{"compound": "4H-SiC", "system": "complex formed by a gallium dopant on a silicon site and a scandium dopant on a silicon site, most stable configuration of each charge state", "method": "DFT-HSE06", "remark": "the pair may not be bound; its two charges lie on unlike sites or axes; not checked against measurements", "transition level above valence band (-1/-2) [eV]": 1.24, "pressure coefficient of the transition level's height above the valence band (-1/-2) [meV/GPa]": 7, "pressure coefficient of the transition level's depth below the conduction band (-1/-2) [meV/GPa]": -5}
{"compound": "reaction Ir(cod)(Cp)* + H* → Ir(cod)* + CpH* on Ir(100)", "system": "cod: 1,5-cyclooctadiene", "method": "harmonic transition-state theory on optB88-vdW//rev-vdW-DF2", "remark": "the same calculation in rev-vdW-DF2 missed its lab check on barriers; the path may rise further; only an estimate, as no saddle converged", "log10 of the forward rate constant in s⁻¹ (200 °C, per site at unit coverages)": 8.1, "log10 of the forward rate constant in s⁻¹ (300 °C, per site at unit coverages)": 8.8, "log10 of the forward rate constant in s⁻¹ (400 °C, per site at unit coverages)": 9.3, "log10 of the backward rate constant in s⁻¹ (300 °C, per site at unit coverages)": -18.1}
{"compound": "wurtzite CdS (P63mc) with Cl on 2.78% of the S sites (5.5×10²⁰ cm⁻³)", "system": "periodic array of neutral dopants, at the undoped r2SCAN+rVV10 lattice, no spin-orbit coupling", "method": "DFT-r2SCAN", "remark": "not checked against measurements", "calculated band gap of the undoped host [eV]": 1.659}
{"compound": "CH3NH2 on the Al/Ru-terminated (110) surface of RuAl", "method": "r²SCAN+rVV10//rev-vdW-DF2", "remark": "the same calculation in rev-vdW-DF2 missed its lab check; the slab's lower magnetic state isn't used", "adsorption energy (negative if bound) [eV]": -1.36, "formation energy (against CH4(g), NH3(g) and H2(g)) [eV]": -0.21}